First-principles data

crystal & space group & method & result \\
\hline
Ba$_2$Pd & No. 141 & DFT (r2SCAN) & states at the Fermi level 0.60 per eV per atom \\
La$_2$Ni$_4$AgAs$_3$ & No. 115 & DFT (r2SCAN) & field gradient Vzz (La) 1.51 ×10²¹ V/m²; field gradient's asymmetry (La) 0.33; quadrupole coupling size (La) 7.52 MHz; highest NQR line (La) 1.59 MHz; field gradient Vzz (Ag) 6.40 ×10²¹ V/m²; field gradient's asymmetry (Ag) 0.00 \\
K$_7$CaGd$_2$B$_{15}$O$_{30}$ & No. 155 & DFT (r2SCAN) & mean Bader charge (K) 0.89 e; mean Bader charge (Ca) 1.65 e; mean Bader charge (Gd) 2.26 e; mean Bader charge (B) 2.42 e; mean Bader charge (O) -1.62 e \\
AsPoBr & No. 156 & r2SCAN+rVV10 & energy of formation -0.23 eV/atom \\